Computed values

Task: estimate the HSE06 (relaxed in HSE06) + transition-state theory with r2SCAN prefactors result for interstitial hydrogen in amorphous indium gallium zinc oxide (In:Ga:Zn = 10:1:1) (177-atom supercell, sample 5) (remark: a learned potential made the glass; the activation energy is too high, to judge by measurements).
Answer: log10 of the defect diffusion coefficient in cm²/s for charge state +1 at 100 °C -18.6, log10 of the defect diffusion coefficient in cm²/s for charge state +1 at 200 °C -14.9, log10 of the defect diffusion coefficient in cm²/s for charge state +1 at 300 °C -12.5 and log10 of the defect diffusion coefficient in cm²/s for charge state +1 at 400 °C -10.8

Q: What does HSE06 + transition-state theory with r2SCAN prefactors give for interstitial hydrogen in amorphous indium gallium zinc oxide (In:Ga:Zn = 3:1:2) (168-atom supercell, sample 2) (remark: a learned potential made the glass; the activation energy is too high, to judge by measurements)?
A: The log10 of the defect diffusion coefficient in cm²/s for charge state +1 at 100 °C is -20.8, the log10 of the defect diffusion coefficient in cm²/s for charge state +1 at 200 °C is -16.7, the log10 of the defect diffusion coefficient in cm²/s for charge state +1 at 300 °C is -14.0 and the log10 of the defect diffusion coefficient in cm²/s for charge state +1 at 400 °C is -12.1.

Q: What does HSE06 (relaxed in HSE06) + transition-state theory with r2SCAN prefactors give for interstitial hydrogen in amorphous indium gallium magnesium oxide (In:Ga:Mg = 1:1:1) (154-atom supercell, sample 2) (remark: a learned potential made the glass; the activation energy is too high, to judge by measurements on In-Ga-Zn oxides)?
A: The log10 of the defect diffusion coefficient in cm²/s for charge state +1 at 100 °C is -15.0, the log10 of the defect diffusion coefficient in cm²/s for charge state +1 at 200 °C is -12.4, the log10 of the defect diffusion coefficient in cm²/s for charge state +1 at 300 °C is -10.8 and the log10 of the defect diffusion coefficient in cm²/s for charge state +1 at 400 °C is -9.6.

Task: estimate the HSE06 + transition-state theory with r2SCAN prefactors result for an O vacancy in amorphous In-Zn oxide (In:Zn = 1:2) (mean over samples) (remark: a learned potential made the glass; not checked against measurements).
Answer: common logarithm of the defect's effective diffusion coefficient in cm² s⁻¹, 100 °C, EF = EC, trapping at charge 0 included -17.9 and common logarithm of the defect's effective diffusion coefficient in cm² s⁻¹, 200 °C, EF = EC, trapping at charge 0 included -14.4

Q: What does DD-PBE0 + transition-state theory with r2SCAN prefactors give for interstitial H in amorphous Ga-Zn oxide (Ga:Zn = 1:1) (162-atom sample no. 5) (remark: a learned potential made the glass; the activation energy is too high, to judge by measurements)?
A: The log10 of the defect diffusion coefficient in cm²/s for charge state +1 at 100 °C is -15.2, the log10 of the defect diffusion coefficient in cm²/s for charge state +1 at 200 °C is -12.4 and the log10 of the defect diffusion coefficient in cm²/s for charge state +1 at 300 °C is -10.6.

Q: What does HSE06 (relaxed in HSE06) + transition-state theory with r2SCAN prefactors give for interstitial H in amorphous In-Ga-Zn oxide (In:Ga:Zn = 5:1:6) (162-atom sample no. 6) (remark: a learned potential made the glass; the activation energy is too high, to judge by measurements)?
A: The log10 of the defect diffusion coefficient in cm²/s for charge state +1 at 100 °C is -13.8, the log10 of the defect diffusion coefficient in cm²/s for charge state +1 at 200 °C is -11.3, the log10 of the defect diffusion coefficient in cm²/s for charge state +1 at 300 °C is -9.7 and the log10 of the defect diffusion coefficient in cm²/s for charge state +1 at 400 °C is -8.6.

Task: estimate the HISS + transition-state theory with r2SCAN prefactors result for oxygen vacancy in amorphous In–Ga–Zn–O (In:Ga:Zn = 2:1:1) (171-atom supercell, sample 4) (remark: a learned potential made the glass; not checked against measurements; corrected for the glass's own relaxation).
Answer: common logarithm of the defect's effective diffusion coefficient in cm² s⁻¹, 100 °C, EF = EC, trapping at charge 0 included -17.2, common logarithm of the defect's effective diffusion coefficient in cm² s⁻¹, 200 °C, EF = EC, trapping at charge 0 included -13.9, common logarithm of the defect's effective diffusion coefficient in cm² s⁻¹, 300 °C, EF = EC, trapping at charge 0 included -11.8 and common logarithm of the defect's effective diffusion coefficient in cm² s⁻¹, 400 °C, EF = EC, trapping at charge 0 included -10.4

Q: What does HSE06 + transition-state theory with r2SCAN prefactors give for interstitial H in amorphous In-Ga-Zn oxide (In:Ga:Zn = 4:1:1) (mean over samples) (remark: a learned potential made the glass; the activation energy is too high, to judge by measurements)?
A: The log10 of the defect diffusion coefficient in cm²/s for charge state +1 at 100 °C is -18.8, the log10 of the defect diffusion coefficient in cm²/s for charge state +1 at 200 °C is -15.1 and the log10 of the defect diffusion coefficient in cm²/s for charge state +1 at 300 °C is -12.7.